{"formula": "Ti6AuGa", "sg": "Pm-3", "xc": "DFT-r2SCAN", "absolute value of eQV_zz/h at the gallium nucleus [MHz]": 0.207, "highest Ga NQR frequency [MHz]": 0.104}
{"formula": "α-VTeO4", "sg": "P2_1/c", "xc": "DFT-HSE06", "largest sphere-integrated V moment magnitude [μB]": 0.70}
{"formula": "Ta2Rh3Pd3", "sg": "Pmmm", "xc": "DFT-r2SCAN", "unscreened intraband plasma energy [eV]": 3.60, "lowest principal unscreened plasma frequency [eV]": 3.25, "lowest bulk plasmon energy [eV]": 9.60, "solar absorptance αs (opaque) [%]": 41, "daylight transmittance of a 10 nm film [%]": 10, "hyperbolic bandwidth [eV]": 0.00}
{"formula": "RbTl2NpF8", "sg": "I-4m2", "xc": "r2SCAN+U", "distance to the convex hull [meV per atom]": 69, "D_calc [g/cm3]": 6.44}